With HSE06, we obtain for an interfacial As-vacancy–2H complex at the Al2O3/GaAs(001) interface with Ga termination (d = 1.7 Å into GaAs, measured from interface 1 (Al2O3 on the upper, cation-terminated (001) face of GaAs)) (remark: one site in one model) a total spin moment in charge state -1 of 0.00 μ_B.

With scalar-relativistic r²SCAN, we obtain for a pair of neutral Re and Ir atoms in vacuum (lowest electronic state found, classical scattering, repulsive part of the potential, vs. center-of-mass energy) (remark: not checked against measurements) an elastic momentum-transfer cross section Qm at 100 eV of 5.16 Å², an elastic momentum-transfer cross section Qm at 300 eV of 3.58 Å², an elastic momentum-transfer cross section Qm at 1000 eV of 2.19 Å² and an elastic momentum-transfer cross section Qm at 3000 eV of 1.30 Å².

Calculations on a free-standing 0.61 nm diameter [0001] nanowire of trigonal Cu2Al3 (P-3m1) (10-atom Al6Cu4 repeat unit) with PBEsol on rescaled r²SCAN geometries (remark: this method missed its lab check on elements' work functions; partly reconstructed from the ideal cut; counted from a Fermi level inside its gap) yield an electron work function of 4.26 eV.

Calculations on the complex formed by an O vacancy and Mg replacing Zr in monoclinic ZrO2 (charge +1, spin 1/2, on the O site with 3 Zr at a mean 2.09 Å, about C1 symmetry, nucleus: Zr with 7 O at 2.09 to 2.34 Å, 3.9 Å from the atom with the most spin) with PBEsol on HSE06 geometries (remark: this charge is never the stable one) yield a Voronoi atomic spin population ρ of -0.001 electrons.

With transition-state theory on HSE06-D3(BJ)//r²SCAN+rVV10, we obtain for the reaction O-Zr(NMe2)3* + H2O → O-Zr(NMe2)2(OH)* + HNMe2 (co-reactant's ligand exchange; following O-H* + Zr(NMe2)4 → O-Zr(NMe2)3* + HNMe2; the grafted Zr is bonded to two O and one OH of the surface) on amorphous Ta2O5 surface bearing 4.7 OH groups per nm² (1.27 nm² slab cell) (remark: r2SCAN+rVV10 missed its lab check on barriers; a higher saddle may lie on the way; one patch of a glass that a learned potential made; the reference surface relaxed to a lower form; the starting fragment isn't quite the equation's) a log10 of the number of barrier crossings per second per free site from the gas at 1 Torr, 100 °C of 0.3, a log10 of the number of barrier crossings per second per free site from the gas at 1 Torr, 200 °C of 0.7, a log10 of the number of barrier crossings per second per free site from the gas at 1 Torr, 300 °C of 1.0, a log10 of the number of barrier crossings per second per free site from the gas at 1 Torr, 400 °C of 1.2, a common logarithm of the rate constant in s⁻¹ for the adsorbed reactant to cross the barrier at 100 °C of 0.7 and a common logarithm of the rate constant in s⁻¹ for the adsorbed reactant to cross the barrier at 200 °C of 3.2.

With optB88-vdW//rev-vdW-DF2, we obtain for the dissociation of adsorbed SiIOCH3 into adsorbed CH3O and SiI on Si-terminated ZrSi2(021) (lattice parameters c < a < b) (remark: the same calculation in rev-vdW-DF2 missed its lab check) an activation energy from the adsorbed reactant of 0.58 eV.

With PBEsol, we obtain for cubic CoFe (Pm-3m) (tensile loading in the [111] direction, uniaxial stress state) (remark: past the first instability in PBEsol) a length of the most stretched Co–Fe bond at 20% tensile strain of 2.912 Å, a length of the most stretched Co–Fe bond at 22.5% tensile strain of 2.972 Å, a length of the most stretched Co–Fe bond at 25% tensile strain of 3.033 Å, a length of the most stretched Co–Fe bond at 27.5% tensile strain of 3.094 Å, a length of the most stretched Co–Fe bond at 30% tensile strain of 3.154 Å and a length of the most stretched Co–Fe bond at 32.5% tensile strain of 3.215 Å.

With PW6B95-D3(BJ)//ωB97X-D3(BJ), we obtain for the gas-phase oxidative addition CoCl2 + H2O → CoH(OH)Cl2 (remark: the same calculation in ωB97M-V missed its lab check on transition metals' reaction enthalpies; a species has a lower, rearranged form) a 298 K reaction enthalpy of 243.0 kJ/mol.